Computed values

| compound | system | theory | remark | result |
|---|---|---|---|---|
| CuCl2(001) surface | reaction Cu(acac)* + Cl* + Hacac(g) → Cu(acac)2* + HCl(g) at a top Cu atom (originally bonded to 4 Cl), 1.67 nm^2 surface supercell | r2SCAN+rVV10 | not checked against measurements; a lower magnetic state may exist; a state is an ion pair, not a neutral adsorbed molecule; a state may be metastable; an electron also moves, which the equation doesn't show; its electronic state is in doubt | ΔE of ligand uptake 0.41 eV |
| the reaction CH2CNHCH2* → CH2CNHCH* + H* on Co(0001) | - | r2SCAN+rVV10//rev-vdW-DF2 | not checked against measurements | energy change of the surface reaction, each species adsorbed on its own -0.13 eV |